Simulation summary

Crystal & Space group & System & Theory & Remark & Result \\
\hline
low-density a-InGaZnO$_4$ model with ρ = 5.24 g·cm⁻³ & - & Zn atom (bonded to 5 O; to 4 O without the defect; 3.97 Å from the defect) at an O vacancy holding one H (charge -1; as H on metal; the missing O was bonded to 1 In, 2 Ga and 1 Zn; nearest metals Zn at 1.6 Å, In at 2.0 Å, Ga at 2.3 Å, In at 3.2 Å and Ga at 3.4 Å) & r²SCAN & not checked against measurements; a learned potential made the glass; it may ionize in a larger cell; metals trap two of the electrons, and in HSE06 such forms are almost never as stable as charge +1; without the cell's charged background, about 0.2 eV higher per unit of positive charge; with the core hole its sign may differ & Zn 1s binding energy shift in the initial-state approximation, relative to the Zn mean in the pristine film -0.35 eV; initial-state ΔBE(Zn 1s) vs. the same atom without the defect -0.28 eV \\
amorphous Al$_2$O$_3$ with 7.2 OH per 100 Å² of surface & - & reaction O-[C4H12NSi]* + HfCl4 → O-HfCl3* + [C4H12NSi]Cl at a full inhibitor layer of bis(dimethylamino)dimethylsilane (bound by SiMe2(NMe2)2 + H* → SiC4H12N* + C2H7N; 1.8 per nm²), surface cell area 1.11 nm², p = 10 Pa & transition-state theory on optB88-vdW//r2SCAN+rVV10 & not checked against measurements; an unconfirmed saddle; one patch of a glass that a learned potential made; the separated products may be too high; the slab has a lower form; with estimated vibrations & common logarithm of the net per-site reaction rate in s⁻¹ at 150 °C, competition from other reactions ignored -10.8; common logarithm of the net per-site reaction rate in s⁻¹ at 250 °C, competition from other reactions ignored -9.0; common logarithm of the net per-site reaction rate in s⁻¹ at 350 °C, competition from other reactions ignored -7.8 \\
aqueous cleavage of the Ge-Ge bond of GeH2(GeH3)-GeH3 (a cluster model of germanium) by F⁻ with NH4⁺ & - & 1 mol dm⁻³ preassociated etchant, 3 further water molecules treated explicitly, direct adduct-free route, not the lowest-lying one located & PBE0-D3(BJ)/SMD//B3LYP-D4 & this method missed its lab check; rough, as a constrained structure stands in for a saddle; ωB97M-V's barriers for Ge and SiGe are far above those from measured etch rates & Gibbs energy of activation at 25 °C taken as the largest increase from the reactants or any preceding minimum 170.9 kJ mol⁻¹ \\
*CHOH → *COH + *H on the Si/Ti-terminated Ti$_5$Si$_3$(0001) facet & - & - & harmonic transition-state theory on optB88-vdW//rev-vdW-DF2 & the same calculation in rev-vdW-DF2 missed its lab check on barriers; the program warned about an electronic state; the saddle is mainly another motion than the bond's breaking & log10 k$_f$(200 °C) in s⁻¹ 4.4; log10 k$_f$(300 °C) in s⁻¹ 5.9; log10 k$_f$(400 °C) in s⁻¹ 7.0; base-10 logarithm of the per-site reverse rate constant in s⁻¹ at 300 °C and unit coverages -1.9 \\
wurtzite Al0.67Sc0.33N with Zn on 2.08% of the cation sites and Hf on 2.08% of the cation sites & - & stress-free, one quasi-random Al30Sc16HfZnN48 cell & r²SCAN & - & piezoelectrically stiffened longitudinal sound velocity along the c axis 8.45 km/s \\
SiBr$_2$Cl adsorbate on a Mo/Si-terminated (110) slab of tetragonal MoSi$_2$ & - & - & r2SCAN+rVV10//rev-vdW-DF2 & the same calculation in rev-vdW-DF2 missed its lab check & formation energy relative to HCl(g), SiH$_4$(g), HBr(g) and H$_2$(g) -4.41 eV \\
LiCo6Ge6 & P6/mmm & r2SCAN structure & r2SCAN + Boltzmann transport with a constant mean free path & this method missed its lab check; the mean Hall coefficient's sign depends on the scattering that is assumed; the bands' parts of the mean Hall coefficient nearly cancel, so unequal scattering could change even its sign; so anisotropic that a polycrystal's value can lie far from the mean & ordinary Hall coefficient R$_0$ at 295 K in a weak field parallel to a (negative for electron-like carriers) 0.522 ×10⁻¹⁰ m³/C; ordinary Hall resistivity per unit field ρ$_H$/B at 295 K for weak B along c (negative for electron-like conduction) 3.19 ×10⁻¹⁰ m³/C; low-field ordinary Hall constant at 295 K, averaged over field directions (positive if hole-like) 1.41 ×10⁻¹⁰ m³/C \\
fluorinated bixbyite In2O3(111), with 3.4 F per nm² & - & reaction In* + 3 F* + 2 C2H6(g) → In vacancy + InF(C2H5)2(g) + 2 HF(g) at a top In atom (originally bonded to 3 O and 3 F), 1.78 nm² cell & HSE06-D3(BJ)//r2SCAN+rVV10 & r2SCAN+rVV10 missed its lab check on which materials etch & overall ΔE per removed atom 7.39 eV \\
α-AlF$_3$(01$\bar{1}$2) with an added AlF$_3$ monomer & - & ligand transfer F* + SiHCl(CH3)2 → H* + SiFCl(CH3)2, which hands H to the added Al atom (originally bonded to 5 F), simulation cell with a 1.92 nm² cross-section parallel to the surface & transition-state theory on r2SCAN+rVV10 & this method missed its lab check on barriers; a lower path may exist; the barrier may be largely the molecule's release from another site & lg(r/s⁻¹) per free surface site at 150 °C, starting from the gas at a pressure of 1 Torr -11.7; lg(r/s⁻¹) per free surface site at 250 °C, starting from the gas at a pressure of 1 Torr -9.4; lg(r/s⁻¹) per free surface site at 350 °C, starting from the gas at a pressure of 1 Torr -7.9; base-10 logarithm of the forward rate constant in s⁻¹ at 150 °C, with the adsorbed state as the initial state -11.3; base-10 logarithm of the forward rate constant in s⁻¹ at 250 °C, with the adsorbed state as the initial state -6.8; base-10 logarithm of the forward rate constant in s⁻¹ at 350 °C, with the adsorbed state as the initial state -3.8 \\
monoclinic hafnium oxide & - & Re$_{\mathrm{Hf}}$ defect, net spin moment: 3 μB for charge -2, 2 μB for charge -3, metastable defect configuration for charge -3 & DD-r2SCAN & one charge is never the lowest (negative U); the spin is unsure & (2-/3-) thermodynamic transition level above the valence band edge 6.12 eV; (2-/3-) thermodynamic transition level below the conduction band edge 0.46 eV \\
gas-phase dissociative ionization e⁻ + Ru(chd)(CO)3 → Ru(chd)(CO)2 + CO⁺ + 2 e⁻ & - & chd: 1,3-cyclohexadiene & ωB97M-V//ωB97X-D3(BJ) & not checked against measurements & thermochemical reaction threshold ΔE(0 K) 15.83 eV \\
clean TiN(100) surface & - & reaction benzotriazole → C6H4N3* + H* (by N-H scission, with the H going to the surface's N), cell footprint 1.16 nm² & rev-vdW-DF2//r2SCAN+rVV10 & r2SCAN+rVV10 missed its lab check on barriers & activation energy from the adsorbed state 0.47 eV; transition-state energy relative to the separated reactants -0.83 eV \\